{"formula": "monoclinic Cu2 Hf1 S2 Se1", "sg": "C2/m, monoclinic", "xc": "HSE06", "formation enthalpy [eV atom⁻¹]": -1.00}
{"formula": "orthorhombic Al3 Fe2 Ni3", "sg": "Amm2, orthorhombic", "xc": "PBEsol", "formation enthalpy [eV atom⁻¹]": -0.45}
{"formula": "monoclinic S2 Sc6 Te3", "sg": "C2, monoclinic", "xc": "PET-OMat-S (machine-learned potential)", "formation enthalpy [eV atom⁻¹]": -1.22}
{"formula": "monoclinic Au2 Pd1 Sb2 Sn2", "sg": "C2/m, monoclinic", "xc": "HSE06", "remark": "doubtful: it includes the strain energy of another functional's geometry", "formation enthalpy [eV atom⁻¹]": -0.24}
{"formula": "Ni3Sn2Sb2", "sg": "Cm", "xc": "r2SCAN", "formation enthalpy [eV atom⁻¹]": -0.16}
{"formula": "Y3PtZn2", "sg": "P-3m1", "xc": "PBEsol", "formation enthalpy [eV atom⁻¹]": -0.65}
{"formula": "tetragonal Ga2 In3 Sb5", "sg": "I-4m2, tetragonal", "xc": "LDA", "remark": "doubtful: it includes the strain energy of another functional's geometry", "formation enthalpy [eV atom⁻¹]": -0.10}
{"formula": "Mg2HfZr3In2", "sg": "Fmmm", "xc": "r2SCAN", "formation enthalpy [eV atom⁻¹]": -0.21}
{"formula": "beta-Al2TiO5", "sg": "Cmcm", "xc": "PBEsol", "formation enthalpy [eV atom⁻¹]": -3.13, "expt.": "formation enthalpy = -2607.1 kJ/mol (rhomb, 298 K)"}
{"formula": "rhombohedral Bi1 La3 O12 Pb2 Sn2", "sg": "R3, rhombohedral", "xc": "PBEsol", "formation enthalpy [eV atom⁻¹]": -2.19}
{"formula": "orthorhombic As1 Cd1 P1 Sr2", "sg": "Cmc21, orthorhombic", "xc": "r2SCAN", "formation enthalpy [eV atom⁻¹]": -1.13}
{"formula": "monoclinic Cd1 Mg2 Se3 Te1 Zn1", "sg": "Cm, monoclinic", "xc": "WC", "remark": "doubtful: it includes the strain energy of another functional's geometry", "formation enthalpy [eV atom⁻¹]": -0.79}
{"formula": "SnGeS3", "sg": "P21/c", "xc": "r2SCAN-L", "remark": "doubtful: it includes the strain energy of another functional's geometry", "formation enthalpy [eV atom⁻¹]": -0.46}
{"formula": "tetragonal Co2 Pt1 Rh12", "sg": "I4/m, tetragonal", "xc": "r2SCAN", "formation enthalpy [eV atom⁻¹]": 0.01}
{"formula": "monoclinic Ca3 Hf2 N6 Sn1", "sg": "C2/m, monoclinic", "xc": "r2SCAN", "formation enthalpy [eV atom⁻¹]": -1.43}
{"formula": "orthorhombic Mn6 Mo1 Ti5", "sg": "Immm, orthorhombic", "xc": "HSE06", "remark": "doubtful: it includes the strain energy of another functional's geometry", "formation enthalpy [eV atom⁻¹]": 0.56}